compound & symmetry & theory & result \\
\hline
C$_{10}$H$_{8}$Br$_{2}$CdN$_{2}$ & Pban & r²SCAN+rVV10 shifted to the HSE06 gap & long-wavelength index of refraction 1.85; ε$_{∞}$ 3.41; n at 589 nm 1.90; long-wavelength Δn 0.304; birefringence Δn at 589 nm 0.354; Abbe coefficient 21 \\
MoO$_{6}$Sr$_{2}$Zn & P2$_{1}$/c & r²SCAN shifted to the HSE06 gap & long-wavelength index of refraction 2.20; ε$_{∞}$ 4.85; n at 589 nm 2.29; long-wavelength Δn 0.008; birefringence Δn at 589 nm 0.007; Abbe coefficient 17 \\
CFO$_{3}$RbSr & P-6m2 & r²SCAN shifted to the HSE06 gap & long-wavelength index of refraction 1.53; ε$_{∞}$ 2.34; n at 589 nm 1.54; long-wavelength Δn 0.093; birefringence Δn at 589 nm 0.098; Abbe coefficient 74 \\
Bi$_{2}$Mg$_{6}$NP & Fm-3m & r²SCAN shifted to the HSE06 gap & long-wavelength index of refraction 3.83; ε$_{∞}$ 14.6; n at 589 nm 4.77; energy at which direct absorption first reaches 1 per micrometre 1.03 eV; computed excess of the optical onset over the energy gap 0.06 eV; energy at which direct absorption first reaches 10 per micrometre 1.77 eV \\
B$_{2}$BiCaGaO$_{7}$ & Cmm2 & r²SCAN shifted to the HSE06 gap & long-wavelength index of refraction 1.96; ε$_{∞}$ 3.82; n at 589 nm 2.00; long-wavelength Δn 0.055; birefringence Δn at 589 nm 0.060; Abbe coefficient 34 \\
HfO$_{7}$Rb$_{2}$Si$_{2}$ & P2$_{1}$/m & r²SCAN shifted to the HSE06 gap & long-wavelength index of refraction 1.69; ε$_{∞}$ 2.85; n at 589 nm 1.70; long-wavelength Δn 0.037; birefringence Δn at 589 nm 0.040; Abbe coefficient 61 \\
F$_{8}$Sc$_{2}$Sr & C2/m & r²SCAN shifted to the HSE06 gap & long-wavelength index of refraction 1.58; ε$_{∞}$ 2.48; n at 589 nm 1.59; long-wavelength Δn 0.031; birefringence Δn at 589 nm 0.032; Abbe coefficient 84 \\
Ba$_{4}$FKO$_{14}$Ti$_{5}$ & P4/mmm & r²SCAN shifted to the HSE06 gap & long-wavelength index of refraction 2.26; ε$_{∞}$ 5.11; n at 589 nm 2.36; long-wavelength Δn 0.115; birefringence Δn at 589 nm 0.142; Abbe coefficient 16 \\